| Crystal | Case | Method | Remark | Result |
|---|---|---|---|---|
| 4H-silicon carbide | interstitial nickel, 4H polytype, charge +2, spin 1, about C3v symmetry, nucleus: C with 4 Si at 1.88 to 1.90 Å, 5.0 Å from the atom with the most spin, mean of 6 alike | r²SCAN on HSE06 geometries | - | spin-up minus spin-down electron count in the atom's Voronoi cell 0.005 electrons |
| bare α-quartz SiO2(0001), closed by siloxane bridges | band of the N-C stretch of CH3 bonded to N (mixed with the C-C stretch of CH3 bonded to C; rock of CH3 bonded to C; 4 modes per cell) at the reacting site after the step Hf(NEtMe)4 → Hf(NEtMe)3* + NEtMe*, 1.4 nm² cell | r²SCAN+rVV10 | not checked against measurements; the product may have lower forms | integrated IR absorption intensity per cell, polarised along the surface normal 21 km/mol |